RuAg2SbO6 in C2
functional: r2SCAN
formation energy per atom: -0.96 eV atom⁻¹

CoCs2Cl5 in P4/mmm
functional: r²SCAN+U+rVV10
magnetization M: 0.00 μB per atom